Computed values

r2SCAN+rVV10 run on ZrAg4As3 in P21/m finished: density = 8.54 g/cm³, energy above competing phases = 103 meV/atom, states at Fermi level = 0.24 per eV per atom
r²SCAN run on PbGe2O6 in No. 162 finished: density = 7.67 g/cm³, cohesive energy = 4.61 eV/atom
r²SCAN run on Tm2S3 in Immm finished: density = 5.81 g/cm³ [experiment: Tm2S3 (Ho2S3 type, P21/m): density = 6.27 g/cm³]
r²SCAN run on MgGeO3 (magnesium metagermanate) in No. 161 finished: density = 5.09 g/cm³, energy above competing phases = 79 meV/atom, cohesive energy = 5.09 eV/atom [experiment: MgGeO3 (ilmenite, R-3): density = 4.97 g/cm³]
r²SCAN run on Sc2VON2 in No. 164 finished: density = 4.85 g/cm³, energy above competing phases = 52 meV/atom, cohesive energy = 6.50 eV/atom
r2SCAN+rVV10 run on NbTeF2 in No. 12 finished: density = 5.01 g/cm³, cohesive energy = 4.84 eV/atom, states at Fermi level = 0.147 per eV per atom
r2SCAN+U run on MnFeO3 in No. 15 finished: density = 5.07 g/cm³ [experiment: MnFeO3 (bixbyite, Ia-3): density = 4.945 g/cm³]
r²SCAN run on Li2AgSiO4 in No. 7 finished: density = 4.02 g/cm³, energy above competing phases = 103 meV/atom, cohesive energy = 4.74 eV/atom
r2SCAN+rVV10 run on In2HfGeTe6 in P-3m1 finished: density = 6.24 g/cm³, energy above competing phases = 69 meV/atom, cohesive energy = 3.56 eV/atom, states at Fermi level = 0.15 per eV per atom
HSE run on CoSc2VN4 in No. 2 finished: density = 5.25 g/cm³
r²SCAN run on LaPO4 (lanthanum orthophosphate) in No. 88 finished: density = 5.23 g/cm³, cohesive energy = 6.35 eV/atom [experiment: LaPO4 (monazite, P21/c): density = 5.08 g/cm³ (calculated from cell)]
r²SCAN run on Ba2RuO6 in Cm finished: density = 5.94 g/cm³, energy above competing phases = 57 meV/atom, cohesive energy = 4.92 eV/atom, states at Fermi level = 0.29 per eV per atom
r2SCAN+rVV10 run on Ge2S3F2 in Pnma finished: density = 3.18 g/cm³, energy above competing phases = 22 meV/atom, cohesive energy = 3.89 eV/atom
r2SCAN+rVV10 run on Mg2NiP2 in No. 11 finished: density = 3.29 g/cm³, energy above competing phases = 171 meV/atom, cohesive energy = 3.67 eV/atom, states at Fermi level = 0.47 per eV per atom
r2SCAN+rVV10 run on Hg5GaP2O in No. 2 finished: density = 9.25 g/cm³, energy above competing phases = 73 meV/atom, cohesive energy = 2.26 eV/atom, states at Fermi level = 0.14 per eV per atom
r²SCAN run on Ti5VNi4 in P4/m, no spin finished: density = 6.40 g/cm³, cohesive energy = 4.97 eV/atom, states at Fermi level = 0.779 per eV per atom
r²SCAN run on MgZnBeO3 in No. 182 finished: density = 4.47 g/cm³, energy above competing phases = 167 meV/atom, cohesive energy = 4.95 eV/atom
r2SCAN+U run on Cu3SnO5 in No. 19 finished: density = 6.51 g/cm³, energy above competing phases = 70 meV/atom
r2SCAN+rVV10 run on CdTe in Pnnm finished: density = 5.87 g/cm³, cohesive energy = 2.38 eV/atom [experiment: CdTe (F-43m): density = 5.86 g/cm³ (300 K), cohesive energy = 96 kcal/mol (four-coordinate structure)]
r²SCAN run on Y2TaO5 in No. 62 finished: density = 6.98 g/cm³, energy above competing phases = 151 meV/atom, cohesive energy = 7.25 eV/atom, states at Fermi level = 0.14 per eV per atom
optB86b-vdW run on C3O6 in No. 92 finished: density = 1.97 g/cm³, energy above competing phases = 231 meV/atom [experiment: C3O6 (solid, Pa-3): density = 1.6 g/cm³]
r2SCAN+rVV10 run on Y2MgZrTe6 in No. 43, no spin finished: density = 5.40 g/cm³, cohesive energy = 4.46 eV/atom
r²SCAN run on Zn2Co3ReAsS7 in No. 215 finished: density = 5.78 g/cm³, energy above competing phases = 106 meV/atom, cohesive energy = 4.01 eV/atom
r²SCAN run on Hf2TiN4 in R-3m finished: density = 9.59 g/cm³, energy above competing phases = 233 meV/atom, cohesive energy = 6.81 eV/atom
r²SCAN run on ScNi2B in No. 62 finished: density = 6.39 g/cm³, energy above competing phases = 54 meV/atom, cohesive energy = 5.41 eV/atom, states at Fermi level = 0.54 per eV per atom
r²SCAN run on InTiO in P1 finished: density = 6.22 g/cm³, cohesive energy = 5.12 eV/atom, states at Fermi level = 0.27 per eV per atom
r2SCAN+rVV10 run on Ca4HfAs4 in P212121 finished: density = 4.68 g/cm³, energy above competing phases = 44 meV/atom, cohesive energy = 4.42 eV/atom
r²SCAN run on Fe2Co in No. 139 finished: density = 8.20 g/cm³, energy above competing phases = -1 meV/atom, cohesive energy = 4.85 eV/atom, states at Fermi level = 0.31 per eV per atom
r²SCAN run on Hf2Nb2Fe4Ge3Si4 in Cmm2 finished: density = 7.65 g/cm³, energy above competing phases = 175 meV/atom, cohesive energy = 5.30 eV/atom, states at Fermi level = 0.52 per eV per atom
r2SCAN+rVV10 run on Mg2VSe4F in No. 12 finished: density = 4.48 g/cm³, energy above competing phases = 230 meV/atom, cohesive energy = 3.91 eV/atom
r2SCAN+rVV10 run on NaSrSb in No. 194 finished: density = 4.18 g/cm³, energy above competing phases = 62 meV/atom, cohesive energy = 2.92 eV/atom
r²SCAN run on BaMn2Sb2 in No. 139 finished: density = 5.79 g/cm³, energy above competing phases = -98 meV/atom, cohesive energy = 3.47 eV/atom